formula; space group; lab value; method; E_form [eV atom⁻¹]
Zn2AlSbN4; I-4; -; r²SCAN; -0.41
rhenium platinum boride (RePtB); P-6m2; -; r²SCAN; -0.27
intermetallic Hf2Pd3AgIn2; P-4m2; -; r²SCAN; -0.57
lithium superoxide (LiO2); I4/mmm; -; optB86b-vdW; -0.98
ThGeSe; I4/mmm; -; r²SCAN+rVV10; -1.47
sodium tellurate (Na2TeO4); Pbam; Na2TeO4 (phase not stated): formation enthalpy = -313 kcal/mol (298 K); GGA-PBEsol; -1.45
SnSbTe; P4/nmm; -; r²SCAN; -0.13
lithium aluminum silicide (Li2Al3Si); P-4m2; -; r²SCAN; -0.01
lutetium oxysulfide (Lu2O2S); P-3m1; -; r²SCAN; -3.46
LuZrO3F; P21; -; r²SCAN; -3.91
Pt2GaAl3; Pn-3m; -; r²SCAN+rVV10; -0.85
As4S4; I-42m; As4S4 (α, monoclinic, P21/c): formation enthalpy = -146 kJ/mol (298.15 K); r²SCAN+D4; -0.14